{"compound": "amorphous In-Ga-Zn oxide (In:Ga:Zn = 5:1:6)", "system": "Zn atom (bonded to 4 O at 1.91 to 2.01 Å) (the higher in coupling of 2 such), defect-free, quenched sample 7", "method": "LAK on r2SCAN geometries", "remark": "such values missed their lab check; a learned potential made the glass", "quadrupole coupling C_Q of ⁶⁷Zn [MHz]": 21.5}